Simulation summary

Compound; Functional; Remark; Result
C2/m NbAs2(001) on P3121 Te(10-10); r²SCAN+rVV10; this method failed a lab check: work of separation; interface separation energy 2.33 J m⁻²
hexagonal MgB2(10-10) grown on tetragonal BaAu2O4(112); r²SCAN+rVV10; this method failed a lab check: work of separation; interface separation energy 4.60 J m⁻²
film of Re(0001) on SrF2(110); r²SCAN+rVV10; this method failed a lab check: a work of adhesion's change between two substrates; "work of interfacial separation per unit area 0.51 J m⁻²; work of adhesion (lesser of the work of separation and twice the metal surface energy) 0.51 J m⁻²; Young contact angle θY 147 degrees"
antifluorite Na2O(111) grown on rhombohedral RbLaSe2(0001); r²SCAN+rVV10; -; "interface separation energy 0.19 J m⁻²; shortest nearest-neighbour distance across the interface 2.61 angstrom; interfacial dipole energy 1.06 eV"